4H-SiC, beryllium dopant on a silicon site, 4H polytype, charge -2, C3v symmetry, local vibrational mode: the 2nd highest of 3, mostly of atoms other than the defect's Be, in a phonon gap | DFT-r2SCAN (remark: its lab check passed, but had no case like this) | ¹²C→¹³C isotope shift of the harmonic frequency for one C atom 1.91 Å from the defect's Be -10.2 cm^-1